formula  symmetry  system  theory  theoretical E_g (direct) [eV]
B3NPAs  Cm  (010) surface, 4.4 Å film  SG4  0.405